Simulation summary

| crystal | symmetry | case | functional | remark | result |
|---|---|---|---|---|---|
| La2CrO6 | C2/c | electron transport | HSE06 + spin-orbit coupling | The electrons are so heavy that they may hop rather than move in bands, which the calculation assumes | max. power factor/τ (T = 300 K) 11 ×10¹⁰ W/(m K² s); max. power factor/τ (T = 600 K) 15 ×10¹⁰ W/(m K² s); max. power factor/τ (T = 900 K) 15 ×10¹⁰ W/(m K² s) |
| BaReH9 (barium nonahydridorhenate) | P63/mmc | holes | r2SCAN + spin-orbit coupling | - | maximum S²σ/τ at 600 K for abs(S) ≥ 100 μV/K 14 ×10¹⁰ W/(m K² s) |
| Ba3Sb2O | Pbam | electron transport | r2SCAN + spin-orbit coupling | The undoped crystal's own electrons and holes change the coefficient by 10 μV/K or more up to 10¹⁸ per cm³ at 600 K and up to 10¹⁹ at 900 K, and the second set's often at heavier doping and lower temperature too. Those values hang on the gap, and on giving electrons and holes the same relaxation time. r2SCAN usually makes a gap too narrow. HSE06 gives these bands a gap of 0.90 eV | max. power factor/τ (T = 900 K) 32 ×10¹⁰ W/(m K² s) |
| Bi3AsTe6 | R3m | electrons | r2SCAN + spin-orbit coupling | The undoped crystal's own electrons and holes change the coefficient by 10 μV/K or more up to 10¹⁹ per cm³ at 300 K, up to 10¹⁹ at 600 K and up to 10²⁰ at 900 K, and the second set's often at heavier doping and lower temperature too. Those values, of which some even have their sign reversed, hang on the gap, and on giving electrons and holes the same relaxation time. r2SCAN usually makes a gap too narrow. HSE06 gives these bands a gap of 0.07 eV | max. power factor/τ (T = 600 K) 13 ×10¹⁰ W/(m K² s); max. power factor/τ (T = 900 K) 28 ×10¹⁰ W/(m K² s) |
| K3NO4 (potassium orthonitrate) | Pnma | holes | r2SCAN + spin-orbit coupling | The holes are so heavy that they may hop rather than move in bands, which the calculation assumes | max. power factor/τ (T = 900 K) 6.0 ×10¹⁰ W/(m K² s) |
| AlVO4 (aluminium vanadate) | P-1 | holes | HSE06 + spin-orbit coupling | The holes are so heavy that they may hop rather than move in bands, which the calculation assumes | max. power factor/τ (T = 600 K) 7.3 ×10¹⁰ W/(m K² s); max. power factor/τ (T = 900 K) 7.9 ×10¹⁰ W/(m K² s) |
| ordered Bi2Te1.5S1.5 | R3m | electron transport | r2SCAN + spin-orbit coupling | The undoped crystal's own electrons and holes change the coefficient by 10 μV/K or more up to 10¹⁹ per cm³ at 300 K, up to 10²⁰ at 600 K and up to 10²⁰ at 900 K, and the second set's often at heavier doping and lower temperature too. Those values, of which some even have their sign reversed, hang on the gap, and on giving electrons and holes the same relaxation time. r2SCAN usually makes a gap too narrow. HSE06 gives these bands a gap of 0.03 eV | max. power factor/τ (T = 300 K) 1.1 ×10¹⁰ W/(m K² s); max. power factor/τ (T = 600 K) 3.4 ×10¹⁰ W/(m K² s); max. power factor/τ (T = 900 K) 8.2 ×10¹⁰ W/(m K² s) |
| Zn4InAs3 | R-3m | holes | HSE06 + spin-orbit coupling | - | max. power factor/τ (T = 300 K) 0.15 ×10¹⁰ W/(m K² s); max. power factor/τ (T = 600 K) 0.60 ×10¹⁰ W/(m K² s); max. power factor/τ (T = 900 K) 1.2 ×10¹⁰ W/(m K² s) |